Calculated properties

MgAl2O4 glass, reaction Mg-O + H2O → Mg-OH + H-O of one molecule with one Mg-O bond, at one 2.2 Å bond picked as typical, with the attacked Mg bonded to 5 O, and the leaving O to 2 Al and 2 Mg at angles of 90°, 95° and 106° to the bond, in the product by r²SCAN+rVV10 (remark: a learned potential made the glass; other bonds change too) -> atoms-in-molecules (AIM) charge on the Mg undergoing attack 1.69 e, QTAIM charge of the leaving O atom -1.49 e, Bader charge on the O atom of the molecule -1.53 e, Bader charge on the transferred H atom 0.61 e
MgSiO3 glass, reaction Mg-O + HF → Mg-F + H-O of one molecule with one Mg-O bond, at one 2.02 Å bond picked for a low product, with the attacked Mg bonded to 5 O, and the leaving O to 1 Si and 2 Mg at angles of 91° and 137° to the bond, in the product by r²SCAN+rVV10 (remark: a learned potential made the glass; other bonds change too) -> atoms-in-molecules (AIM) charge on the Mg undergoing attack 1.74 e, QTAIM charge of the leaving O atom -1.53 e, Bader charge on the F atom of the molecule -0.87 e, Bader charge on the transferred H atom 0.67 e